{"formula": "Br₃InRb", "sg": "Imm2, #44", "xc": "GGA-PBEsol", "volume [Å³/atom]": 40}
{"formula": "PtSe₆SnTi", "sg": "P312, #149", "case": "at 3 GPa", "xc": "SCAN+rVV10", "volume [Å³/atom]": 22}
{"formula": "Ir₄Sb₄Se₃Te", "sg": "R3, #146", "xc": "GGA-PBEsol", "volume [Å³/atom]": 20}
{"formula": "Cu₂HgIr", "sg": "P4/mmm, #123", "xc": "GGA-PBEsol", "volume [Å³/atom]": 14}
{"formula": "Sc8In2AlGa", "sg": "Imm2", "xc": "MS-PBEl", "volume [Å³/atom]": 22}
{"formula": "GePdPtSi", "sg": "Pmn2₁, #31", "xc": "GGA-PBEsol", "volume [Å³/atom]": 15}
{"formula": "LaSe₂Tl", "sg": "P6₃/mmc, #194", "xc": "SCAN", "volume [Å³/atom]": 32}
{"formula": "Ge₂Ni₂PdRh", "sg": "P4mm, #99", "xc": "MS1", "volume [Å³/atom]": 13}
{"formula": "CSi₇", "sg": "P-4m2, #115", "case": "-2.4% biaxial strain in the (110) plane", "xc": "PET-OMAD-S (machine-learned potential)", "volume [Å³/atom]": 17}
{"formula": "AuNb₇", "sg": "P4/mmm, #123", "case": "at 4 GPa", "xc": "GFN1-xTB (tight binding)", "volume [Å³/atom]": 17}
{"formula": "Au₂Cd₃", "sg": "R-3m, #166", "xc": "DFT-LDA", "volume [Å³/atom]": 18}
{"formula": "ordered InAs₀.₈Sb₀.₂", "sg": "I-4m2, #119", "xc": "GFN1-xTB (tight binding)", "volume [Å³/atom]": 29}
{"formula": "InLiNbRh", "sg": "F-43m, #216", "xc": "r²SCAN", "volume [Å³/atom]": 16}
{"formula": "Al₄In₃P₇", "sg": "R3m, #160", "xc": "GFN1-xTB (tight binding)", "volume [Å³/atom]": 23}
{"formula": "Al₈CaLa₃", "sg": "P3m1, #156", "xc": "PET-MAD-S 1.6 (machine-learned potential)", "volume [Å³/atom]": 22}
{"formula": "BaMg₂SSe₂", "sg": "Imm2, #44", "xc": "PET-OMat-S (machine-learned potential)", "volume [Å³/atom]": 26}